Relaxed structures from a DFT study of Si on C's site near the interface of SiO2 on 4H-SiC(1-100)

They can include metastable forms and reference structures, such as a clean host or a free molecule. Learned potentials proposed many of the starting structures, and made any amorphous part.

A periodic cell (C79H4O69Si113, charge +4), relaxed in HSE06:
265
Lattice="12.3112 0 0 0 10.0772 0 -0.1149 0.7693 25.09" pbc="T T T"
Si 7.621 5.181 0.202
Si 4.524 5.302 0.191
C 7.756 7.086 0.198
C 1.482 7.198 0.242
C 4.594 7.212 0.173
H 3.025 10.048 0.178
Si 1.476 5.31 0.319
Si 10.743 5.163 0.365
C 10.735 7.054 0.372
Si 6.158 7.793 1.046
Si 6.088 2.712 1.139
Si 3.022 2.807 1.138
C 6.069 4.598 1.073
Si 3.045 7.784 1.125
Si 9.179 2.717 1.23
Si 12.289 2.669 1.159
C 9.148 4.562 1.153
C 12.297 4.555 1.19
C 3.028 4.698 1.204
Si 9.205 7.779 1.191
Si 12.274 7.78 1.176
C 3.033 9.652 1.203
C 6.158 9.676 1.165
C 9.184 9.674 1.185
C 12.227 9.658 1.2
Si 1.488 0.219 2.032
Si 4.585 0.227 2.011
C 1.52 2.11 2.044
C 4.545 2.124 2.019
Si 7.656 0.213 2.078
Si 10.714 0.209 2.085
C 7.625 2.108 2.073
C 10.737 2.102 2.079
Si 6.1 5.243 2.874
Si 9.173 5.238 2.917
Si 12.275 5.226 2.946
C 6.137 7.141 2.86
C 12.274 7.125 2.949
C 3.039 7.165 2.928
Si 3.033 5.28 2.951
C 9.196 7.132 2.955
Si 1.499 2.735 3.808
Si 4.56 2.738 3.789
Si 7.642 2.733 3.816
Si 10.731 2.731 3.823
C 4.573 4.628 3.821
C 7.633 4.62 3.815
C 10.722 4.618 3.834
Si 1.498 7.776 3.808
Si 4.591 7.781 3.764
Si 7.652 7.763 3.794
Si 10.735 7.76 3.82
C 7.656 9.649 3.847
C 1.485 9.663 3.826
C 4.581 9.668 3.807
C 1.5 4.624 3.861
C 10.722 9.647 3.855
Si 3.033 0.216 4.673
Si 6.113 0.216 4.681
Si 9.189 0.211 4.711
Si 12.262 0.215 4.699
C 3.03 2.111 4.705
C 6.102 2.108 4.69
C 9.189 2.108 4.718
C 12.267 2.112 4.716
Si 1.489 5.261 5.612
Si 4.569 5.262 5.573
Si 7.651 5.26 5.572
Si 10.725 5.259 5.591
C 7.651 7.147 5.593
C 10.728 7.146 5.613
C 1.491 7.152 5.615
C 4.579 7.155 5.578
Si 6.116 2.73 6.431
Si 3.037 7.78 6.448
Si 6.116 7.78 6.441
Si 3.022 2.74 6.45
Si 9.193 2.737 6.468
Si 12.251 2.74 6.464
C 3.034 4.63 6.521
C 6.099 4.619 6.472
C 9.192 4.627 6.492
C 12.261 4.629 6.532
Si 9.189 7.779 6.467
Si 12.256 7.778 6.475
C 3.024 9.666 6.477
C 6.115 9.663 6.475
C 9.192 9.664 6.499
C 12.255 9.664 6.494
Si 1.476 0.225 7.331
C 4.575 2.112 7.313
C 7.648 2.114 7.348
Si 4.574 10.294 7.306
Si 7.654 10.298 7.342
Si 10.723 0.227 7.366
C 1.471 2.122 7.356
C 10.729 2.126 7.399
Si 6.143 5.269 8.199
Si 9.198 5.269 8.244
C 6.124 7.147 8.245
Si 3.031 5.273 8.274
Si 12.233 5.268 8.291
C 3.031 7.156 8.275
C 9.186 7.157 8.267
C 12.241 7.151 8.293
Si 4.606 2.72 9.034
Si 1.438 2.731 9.097
Si 7.657 2.737 9.091
C 7.647 4.63 9.105
Si 1.469 7.787 9.1
Si 4.597 7.773 9.08
Si 7.658 7.793 9.128
C 4.582 9.641 9.104
C 1.452 9.663 9.137
C 7.657 9.67 9.135
Si 10.716 2.752 9.163
C 1.507 4.622 9.236
C 4.572 4.615 9.197
C 10.711 4.646 9.245
Si 10.695 7.794 9.162
C 10.72 9.679 9.164
C 3.03 2.05 9.813
C 6.094 2.098 9.938
Si 3.027 10.213 9.903
C 9.172 2.123 10.025
Si 6.115 10.291 9.965
Si 9.185 10.316 10.028
Si 12.233 10.32 10.046
C -0.043 2.149 10.105
Si 4.915 5.345 10.839
Si 7.675 5.291 10.825
Si 1.357 5.336 10.942
C 1.47 7.199 10.935
C 4.63 7.158 10.942
C 7.651 7.176 10.927
Si 10.659 5.317 11.026
C 10.67 7.199 10.996
Si 3.032 2.261 11.526
Si 6.075 2.697 11.663
Si 3.056 7.821 11.661
C 6.108 9.709 11.747
Si 9.178 2.721 11.788
C 9.088 4.605 11.835
Si 12.205 7.848 11.79
Si 6.18 7.851 11.843
C 3.025 9.656 11.772
C 9.18 9.744 11.827
Si 12.235 2.801 11.893
C 6.203 4.572 11.864
Si 9.134 7.875 11.874
C 12.222 9.696 11.856
C 12.234 4.711 12.014
C 4.499 2.105 12.536
C 1.576 2.167 12.609
C 7.574 2.151 12.627
Si 1.462 10.295 12.632
Si 4.592 10.276 12.643
C 10.707 2.144 12.72
Si 7.623 10.362 12.672
Si 10.688 10.35 12.801
Si 2.841 5.302 12.973
O 8.668 4.964 13.186
O 3.202 7.013 13.218
O 12.204 7.208 13.315
O 6.336 7.52 13.455
O 8.921 7.599 13.492
Si 7.131 4.47 13.574
H 10.639 2.536 13.745
Si -0.017 5.629 13.665
O 3.904 4.465 13.814
O 2.063 2.641 13.877
O 7.247 2.849 13.854
Si 3.722 2.845 14.024
H 4.558 9.863 14.061
O 1.649 5.616 14.198
O 7.547 9.748 14.174
O 1.548 9.962 14.195
Si 7.612 8.122 14.346
O 10.71 9.889 14.363
Si 2.515 7.044 14.846
O 6.464 5.061 14.889
O 11.51 5.22 14.969
O 4.262 2.277 15.368
Si 1.543 9.043 15.517
O 3.69 6.514 15.742
O 7.577 7.8 15.907
O 0.072 8.579 15.928
Si 11.018 9.488 15.917
O 11.199 3.16 16.495
Si 11.61 4.713 16.537
Si 6.53 4.851 16.517
O 9.832 8.696 16.601
O 2.484 9.77 16.567
O 11.45 0.668 16.792
O 8.091 4.835 16.83
Si 4.47 2.657 16.939
O 5.858 3.463 17.01
O 0.847 4.842 17.04
O 4.771 8.628 16.977
Si 4.463 7.027 17.113
O 5.748 6.085 17.214
O 3.282 3.665 17.345
Si 8.41 8.276 17.267
Si 11.808 2.041 17.503
O 10.575 5.504 17.461
O 4.456 1.204 17.632
O 1.096 2.31 17.62
Si 3.788 9.814 17.564
Si 1.767 3.767 17.902
Si 9.044 5.398 18.015
O 7.695 9.526 18.029
O 8.591 6.963 18.224
O 3.381 6.866 18.288
O 11.206 2.193 18.965
O 3.28 9.409 19.023
O 8.897 4.299 19.188
O 1.827 4.18 19.436
Si 3.373 7.882 19.584
O 9.586 9.735 19.602
Si 8.007 10.146 19.553
O 7.89 1.731 19.81
O 4.843 7.71 20.19
O 11.684 8.102 20.338
Si 8.568 3.185 20.366
O 2.064 7.587 20.422
O 7.017 9.267 20.53
Si 11.331 2.125 20.588
Si 10.673 9.327 20.736
Si 1.225 4.284 20.94
O 0.426 5.696 21.047
O 11.556 10.661 21.018
O 9.925 2.715 21.103
O 0.218 3.039 21.142
Si 0.605 7.307 21.07
Si 6.125 8.018 21.132
O 6.942 6.629 21.284
O 7.813 4.137 21.471
O 9.677 8.948 21.938
O 2.473 4.135 21.979
Si 7.818 5.606 22.199
O 9.246 6.404 22.384
O 0.636 7.886 22.561
O 5.478 8.314 22.568
Si 9.373 7.88 23.078
O 2.927 8.979 23.124
Si 2.759 4.514 23.522
Si 1.395 8.799 23.638
Si 4.46 8.941 23.626
O 7.323 5.442 23.747
O 0.746 10.304 23.688
O 4.963 10.5 23.742
O 4.099 5.431 23.785
O 7.637 0.921 23.87
O 10.483 0.889 23.899
O 1.465 5.421 23.925
O 8.002 8.241 23.918
H 10.68 5.497 24.052
O 10.646 8.126 24.059
Si 6.16 1.137 24.552
Si 11.973 1.052 24.563
Si 9.06 1.23 24.601
O 2.864 3.271 24.598
O -0.096 2.667 24.782
O 5.943 2.742 24.761
O 9.074 2.849 24.826

A periodic cell (C80H4O69Si112), relaxed in r2SCAN:
265
Lattice="12.3112 0 0 0 10.0772 0 -0.1149 0.7693 25.09" pbc="T T T"
Si 7.625 5.182 0.202
Si 4.527 5.303 0.198
C 7.759 7.087 0.207
C 1.484 7.205 0.234
C 4.598 7.215 0.176
H 3.026 10.054 0.181
Si 1.476 5.315 0.326
Si 10.747 5.163 0.365
C 10.742 7.055 0.374
Si 6.091 2.715 1.147
Si 3.024 2.806 1.148
C 6.073 4.6 1.07
C 9.152 4.564 1.147
Si 3.046 7.788 1.139
Si 6.159 7.796 1.063
Si 9.182 2.72 1.234
Si 12.291 2.674 1.169
C 12.298 4.56 1.19
C 3.029 4.701 1.204
Si 9.21 7.781 1.199
Si 12.277 7.784 1.187
C 3.036 9.656 1.206
C 6.162 9.679 1.167
C 9.188 9.677 1.183
C 12.229 9.662 1.199
Si 4.586 0.228 2.03
C 1.52 2.113 2.046
C 4.548 2.127 2.019
Si 1.491 0.22 2.051
Si 7.66 0.214 2.094
Si 10.717 0.21 2.102
C 7.63 2.111 2.074
C 10.738 2.105 2.081
Si 6.104 5.243 2.891
Si 9.177 5.238 2.931
C 6.141 7.143 2.864
C 3.041 7.166 2.93
Si 12.276 5.228 2.964
Si 3.035 5.278 2.966
C 9.2 7.135 2.954
C 12.278 7.129 2.95
Si 1.501 2.735 3.829
Si 4.563 2.737 3.81
Si 7.644 2.733 3.834
Si 10.732 2.731 3.843
C 4.576 4.628 3.822
C 7.639 4.621 3.815
C 10.723 4.619 3.837
Si 1.501 7.775 3.836
Si 4.591 7.78 3.793
Si 7.655 7.763 3.819
Si 10.738 7.759 3.845
C 1.487 9.663 3.83
C 4.584 9.668 3.812
C 1.501 4.624 3.862
C 10.724 9.648 3.859
C 7.658 9.651 3.85
Si 3.035 0.213 4.706
Si 6.114 0.214 4.712
Si 9.19 0.21 4.739
Si 12.265 0.213 4.729
C 3.033 2.109 4.708
C 6.106 2.108 4.695
C 9.19 2.108 4.725
C 12.267 2.111 4.72
Si 1.491 5.256 5.639
Si 4.575 5.256 5.601
Si 7.65 5.255 5.599
Si 10.729 5.255 5.621
C 7.652 7.146 5.598
C 10.731 7.145 5.62
C 1.494 7.15 5.621
C 4.58 7.153 5.584
Si 3.025 2.735 6.478
Si 6.114 2.734 6.46
Si 9.193 2.736 6.5
Si 12.254 2.739 6.493
C 3.035 4.626 6.518
C 6.111 4.622 6.475
C 9.194 4.625 6.503
C 12.26 4.628 6.538
Si 3.039 7.772 6.496
Si 6.115 7.774 6.483
Si 9.189 7.773 6.498
Si 12.262 7.771 6.516
C 3.026 9.661 6.486
C 6.115 9.66 6.483
C 9.19 9.661 6.508
C 12.256 9.659 6.503
C 4.577 2.106 7.318
C 1.47 2.114 7.357
C 7.649 2.111 7.36
C 10.728 2.122 7.408
Si 1.479 10.292 7.377
Si 4.573 10.288 7.354
Si 7.65 10.294 7.379
Si 10.724 10.299 7.399
Si 6.113 5.256 8.243
Si 3.04 5.255 8.311
Si 9.198 5.261 8.289
Si 12.258 5.258 8.338
C 3.035 7.148 8.286
C 6.12 7.146 8.256
C 12.25 7.148 8.306
C 9.186 7.153 8.276
Si 1.454 2.738 9.123
Si 4.583 2.739 9.062
Si 7.644 2.74 9.13
C 7.644 4.627 9.117
C 4.573 9.639 9.119
Si 10.724 2.75 9.201
C 1.499 4.627 9.237
C 4.6 4.628 9.17
Si 1.484 7.766 9.175
Si 4.595 7.758 9.158
Si 7.649 7.781 9.161
Si 10.701 7.781 9.191
C 1.46 9.653 9.153
C 7.65 9.665 9.154
C 10.718 9.672 9.174
C 10.716 4.64 9.261
C 3.025 2.052 9.828
C 6.087 2.099 9.953
C 9.17 2.117 10.039
Si 3.026 10.256 9.972
Si 6.095 10.292 10.004
C -0.044 2.142 10.112
Si 9.182 10.31 10.056
Si 12.242 10.311 10.075
Si 7.635 5.269 10.868
C 7.646 7.168 10.944
Si 4.66 5.25 10.989
C 4.617 7.145 10.958
C 1.488 7.162 10.972
C 10.675 7.186 10.997
Si 1.508 5.27 11.057
Si 10.707 5.3 11.084
Si 3.013 2.648 11.505
Si 6.03 2.706 11.704
Si 9.173 2.723 11.817
C 3.127 4.521 11.788
C 9.096 4.605 11.831
Si 3.063 7.8 11.77
Si 6.13 7.829 11.841
Si 12.229 7.814 11.811
C 3.02 9.655 11.75
C 6.087 9.703 11.778
C 9.175 9.73 11.845
Si -0.05 2.802 11.939
C 6.197 4.577 11.862
Si 9.139 7.855 11.878
C 12.222 9.67 11.856
C -0.038 4.705 12.04
C 4.465 2.113 12.539
C 1.567 2.093 12.596
C 7.563 2.14 12.638
Si 1.491 10.282 12.628
C 10.703 2.13 12.729
Si 4.53 10.33 12.651
Si 7.6 10.354 12.684
Si 10.708 10.335 12.804
O 3.501 4.584 13.222
O 8.638 4.965 13.206
O 12.127 7.189 13.327
O 3.217 7.341 13.309
Si 7.081 4.464 13.548
O 6.347 7.492 13.461
O 8.942 7.589 13.507
Si 0.077 5.62 13.722
H 10.637 2.523 13.754
O 2.032 2.516 13.937
O 7.252 2.847 13.89
Si 3.596 3.066 13.867
H 4.528 9.879 14.063
O 7.557 9.731 14.197
O 1.484 9.835 14.175
Si 7.613 8.1 14.327
O 1.535 5.651 14.423
O 10.717 9.894 14.388
Si 2.572 6.867 14.711
O 6.432 5.051 14.895
O 11.419 5.154 14.936
O 4.26 2.963 15.279
Si 1.578 8.831 15.446
O 3.752 6.355 15.691
O 7.585 7.769 15.904
Si 11.065 9.444 15.913
O 0.068 8.502 15.953
O 11.192 3.115 16.508
Si 11.603 4.681 16.479
Si 6.534 4.87 16.507
O 2.404 9.709 16.537
O 9.843 8.689 16.617
O 8.11 4.847 16.805
O 4.772 8.613 16.812
O 11.444 0.606 16.87
Si 4.473 2.788 16.852
Si 4.465 7.006 16.985
O 5.902 3.495 17.115
O 0.821 4.796 17.064
O 5.786 6.116 17.237
Si 8.419 8.256 17.237
O 4.452 1.219 17.25
Si 3.789 9.822 17.355
Si 11.829 2.006 17.497
O 3.312 3.666 17.541
O 10.595 5.468 17.469
O 1.118 2.269 17.635
Si 1.752 3.746 17.912
Si 9.06 5.399 17.982
O 7.693 9.504 18.029
O 3.419 6.925 18.229
O 8.61 6.962 18.238
O 3.445 9.502 18.909
O 11.245 2.22 18.984
O 8.889 4.306 19.182
O 1.748 4.158 19.46
Si 3.413 7.976 19.475
Si 7.999 10.152 19.526
O 9.591 9.795 19.607
O 7.858 1.74 19.79
O 4.821 7.744 20.217
Si 8.548 3.191 20.337
O 2.07 7.733 20.32
O 11.687 8.148 20.314
O 7.029 9.281 20.542
Si 11.321 2.157 20.598
Si 10.678 9.368 20.728
Si 1.196 4.316 20.954
O 0.474 5.772 21.044
Si 0.649 7.384 21.012
O 11.565 10.693 21.049
O 9.887 2.7 21.101
Si 6.121 8.032 21.124
O 0.151 3.11 21.228
O 6.937 6.636 21.271
O 7.798 4.139 21.465
O 9.685 8.961 21.929
O 2.461 4.143 21.983
Si 7.817 5.614 22.183
O 9.251 6.411 22.361
O 0.666 7.938 22.519
O 5.508 8.313 22.587
Si 9.388 7.886 23.066
O 2.945 8.988 23.121
Si 2.752 4.522 23.524
Si 1.409 8.814 23.636
Si 4.477 8.939 23.635
O 7.328 5.454 23.735
O 0.766 10.326 23.689
O 4.97 10.506 23.738
O 4.098 5.438 23.78
O 7.642 0.921 23.865
O 10.491 0.888 23.893
O 1.459 5.435 23.921
O 8.015 8.25 23.904
H 10.69 5.503 24.049
O 10.67 8.129 24.04
Si 6.167 1.139 24.561
Si 11.98 1.059 24.57
Si 9.067 1.228 24.605
O 2.861 3.275 24.595
O -0.097 2.679 24.777
O 5.95 2.748 24.756
O 9.078 2.85 24.82
